Computed values

| Compound | Symmetry | Case | Functional | Result |
|---|---|---|---|---|
| MgAl2Se4 | Ima2 | C2 order | r²SCAN | volume 25.1 Å³ per atom |
| NaHS | Pmc21 | - | HSE | calculated smallest direct gap 4.288 eV |